First-principles data

MACE-MPA-0 (machine-learned potential) gives Ti3Pb (space group Cmcm) a largest normal-mode wavenumber at the simulation cell's Brillouin-zone center of 182.5 cm-1.
MS-PBEl gives MoSi2C3 (space group P63mc) a heat of formation of 0.14 eV atom⁻¹.
PET-MAD-S 1.6 (machine-learned potential) gives V2WSi6 (space group C222) a shear modulus (VRH average) of 158.0 GPa, a VRH Young's modulus of 369.0 GPa, a polycrystalline Poisson's ratio ν (Hill average) of 0.168, a longitudinal sound speed in the polycrystalline material of 7.739 km s⁻¹, a transverse elastic wave velocity in the polycrystal of 4.890 km s⁻¹ and a ΘD (elastic) of 686.9 K.
DFT (PBEsol) gives Y2PdSn3 (space group Cm) a V/N of 23.5 Å3/atom.
SCAN+rVV10 predicts that Cd4Zn2SeS3Te2 (space group C2) (remark: doubtful: it includes the strain energy of another functional's geometry) has a heat of formation of -0.64 eV atom⁻¹.
MACE-MPA-0 (machine-learned potential) predicts that V6AlZn (space group Pm-3) has a heat of formation of -0.07 eV atom⁻¹.
HSE06 hybrid DFT predicts that Zn5InGe (space group P4/mmm) (same cell size and shape as Au5InGe) has a calculated band gap Eg of 0.00 eV.
HSE06 hybrid DFT predicts that Cu4Ta3NbO12 (space group C2) has a largest normal-mode wavenumber at the simulation cell's Brillouin-zone center of 944.0 cm-1 and an energy of mixing ΔE_mix (reference states: CuNbO3 and CuTaO3, both in space group C2/m) of 1.336 meV per atom.
MACE-MPA-0 (machine-learned potential) predicts that RbLiCd3O4 (space group Cm) ([010] axis strained by +1%, remaining dimensions unchanged) has an E_strain of 0.490 meV per atom and a tension-positive uniaxial stress of 0.962 GPa.
HSE06+D3(BJ) predicts that BiInSe3 (space group R3m) (external pressure of 3 GPa) has a calculated direct gap Eg,dir of 0.952 eV.
rev-vdW-DF2 gives WPd3 (space group P63/mmc) (same cell size and shape as WRh3) a density of electronic states g(E) within roughly 0.2 eV on either side of the Fermi level of 0.848 states/eV per atom.
HSE06 hybrid DFT predicts that NaMoTl2F6 (space group Fm-3m) has a calculated band gap Eg of 2.73 eV.
r2SCAN meta-GGA gives Mo2RhCo (space group Pmmm) a density of 10.77 g cm⁻³, a ⟨dNN⟩ of 2.616 angstrom, a cell parameter a of 2.685 angstrom, a b of 3.791 angstrom, a unit cell dimension c of 5.355 angstrom and an average distance from the Co site to its 12 nearest neighbors of 2.663 angstrom.
DFT (PBEsol) gives MgMnPt2 (space group Pmmm) (uniaxial strain ∥ [110]: +1.5%) a V/N of 14.8 Å3/atom.
Measurements on unstrained RuSi (α, CsCl type, Pm-3m) find a = 2.9 Å. Measurements on unstrained RuSi (β, B2, Pm-3m) find a density of 8.5 g/cm³. r2SCAN meta-GGA predicts that B2 ruthenium monosilicide (uniaxial strain ∥ [111]: -1.2%) has a cell parameter a of 2.910 angstrom, a density of 8.703 g cm⁻³, a ⟨dNN⟩ of 2.492 angstrom, a minimum first-shell coordination distance d_min of Si of 2.492 angstrom, a distance from Si to its farthest first-shell neighbor of 2.530 angstrom and a mean ε_trans of 0.449 %.
r2SCAN+rVV10 gives CoNiCu10 (space group C2/m) a density of electronic states g(E) within roughly 0.4 eV on either side of the Fermi level of 0.411 states/eV per atom, a spin polarisation near the Fermi level of -13.12 %, a largest atomic spin magnetic moment of 1.890 μ_B and an energy of mixing ΔE_mix (reference states: NiCu5 and CoCu5, both in space group C2/m) of -1.140 meV per atom.
GW (G₀W₀@HSE06) predicts that Te2Se (space group R3m) (biaxially strained by +2.4% in the (0001) plane) has a calculated band gap Eg of 0.51 eV.
r2SCAN meta-GGA gives AlBN2 (space group R3m) (external pressure of 3 GPa) a V/N of 8.1 Å3/atom.
r2SCAN meta-GGA gives RbTlO (space group R3m) an electron band mass of 0.29 m_e.
r2SCAN meta-GGA gives matlockite-type gadolinium oxychloride a net magnetization of 2.33 μB/atom.
vdW-DF-cx predicts that Co2GeS4 (space group I-42m) (remark: doubtful: it includes the strain energy of another functional's geometry) has a heat of formation of -0.32 eV atom⁻¹.
BEEF-vdW predicts that Nb2Ag (space group I4/mcm) (remark: doubtful: the average over energy may be far from the value at the Fermi level itself, and can even change the other way) has a density of electronic states g(E) within roughly 0.2 eV on either side of the Fermi level of 1.305 states/eV per atom.
RPA@r2SCAN predicts that Cs2NaScH6 (space group Fm-3m) has a heat of formation of -0.40 eV atom⁻¹.
SevenNet-0 (machine-learned potential) predicts that RbTlCuAuI4 (space group C2) has a largest normal-mode wavenumber at the simulation cell's Brillouin-zone center of 227.7 cm-1.
MACE-MPA-0 (machine-learned potential) predicts that Al2NiSi (space group P63/mmc) has a lowest Γ-point phonon frequency excluding acoustic modes (imaginary reported as negative) of -92.88 cm-1.
DFT (PBEsol) predicts that MgInAlTe4 (space group I-4) has a ΘD (elastic) of 171.3 K.
DFT-LDA predicts that Cu2ZrP2 (space group P-3m1) (uniaxial strain ∥ [0001]: +1.5%) has a V/N of 14.8 Å3/atom.
HSE06 hybrid DFT gives Pb4Sn2S3Se3 (space group C2/m) a heat of formation of -0.51 eV atom⁻¹.
DFT (PBEsol) gives K2Mg2AsBi (space group P4mm) a lowest Γ-point phonon frequency excluding acoustic modes (imaginary reported as negative) of 76.94 cm-1, a mean phonon thermal conductivity κph at a temperature of 300 K of 2.023 W/m-K, a lattice thermal conductivity perpendicular to the c axis at 300 K of 2.602 W/m-K, a lattice thermal conductivity κL along c at 300 K of 0.866 W/m-K and an isotopically pure lattice thermal conductivity κ_pure at 300 K, averaged over x, y and z of 2.043 W/m-K.
DFT-LDA gives Rb2In4IClBr4 (space group Cmmm) (remark: doubtful: the cell and its end members may not have kept one structure) an energy of mixing ΔE_mix (reference states: RbIn2ClBr2 and RbIn2IBr2, both in space group I4/mmm) of 8.813 meV per atom.
DFT (PBEsol) gives KRbMgZn2Se4 (space group Cm) a calculated band gap Eg of 1.91 eV.
r2SCAN meta-GGA gives Sc3CoAl3Ge2 (space group P-62m) (biaxially strained by +1.5% in the (10-10) plane) (remark: without LO-TO splitting) a highest optical phonon frequency at Γ of 385 cm-1.